r²SCAN+rVV10 shifted to the HSE06 gap gives AgCl$_{8}$H$_{2}$Sb (space group C2/m, no. 12) a RI at 589 nm (along b) of 1.84, an index of refraction for a-polarized light (589 nm) of 1.86 and an index of refraction along c at a wavelength of 589 nm of 1.94. r²SCAN+U shifted to the HSE06 gap predicts that NaNi(SO4)2 (space group P-3) has an ordinary index n$_{o}$ at 589 nm (E ⊥ c) of 0.63 and an index of refraction along c at a wavelength of 589 nm of 0.47. r²SCAN+rVV10 shifted to the HSE06 gap predicts that MgGeF$_{6}$·6H$_{2}$O (space group P2$_{1}$/c, no. 14) has a RI at 589 nm (along b) of 1.37, a refractive index at 589 nm for light polarized at 35° to a of 1.37 and a n at 589 nm along the indicatrix axis 43° from the crystallographic c axis of 1.40. r²SCAN+rVV10 shifted to the HSE06 gap gives neptunium tetrabromide (NpBr$_{4}$) (space group P2/c, no. 13) a refractive index at 589 nm for light polarized at 16° to a of 2.01, a n at 589 nm along the indicatrix axis 37° from the crystallographic c axis of 2.16 and a RI at 589 nm (along b) of 2.18. r²SCAN+rVV10 shifted to the HSE06 gap gives Cs$_{3}$KAu$_{2}$As$_{2}$ (cesium potassium gold arsenide) (space group Pm, no. 6) a refractive index at 589 nm for light polarized at 27° to a of 2.63, a n at 589 nm along the indicatrix axis 46° from the crystallographic c axis of 3.56 and a RI at 589 nm (along b) of 3.68. r²SCAN shifted to the HSE06 gap predicts that Rb2UO2F4 (space group C2/m) has a n at 589 nm along the indicatrix axis 36° from the crystallographic c axis of 1.52, a RI at 589 nm (along b) of 1.55 and a refractive index at 589 nm for light polarized at 38° to a of 1.69. r²SCAN+rVV10 shifted to the HSE06 gap predicts that (C$_{2}$H$_{10}$N$_{2}$)Br$_{2}$ (space group C2/m, no. 12) has a refractive index at 589 nm for light polarized at 27° to a of 1.68, a RI at 589 nm (along b) of 1.71 and a n at 589 nm along the indicatrix axis 16° from the crystallographic c axis of 1.72. r²SCAN shifted to the HSE06 gap predicts that Cs2Mg3NpF12 (space group R-3m) has an ordinary index n$_{o}$ at 589 nm (E ⊥ c) of 1.46 and an index of refraction along c at a wavelength of 589 nm of 1.45.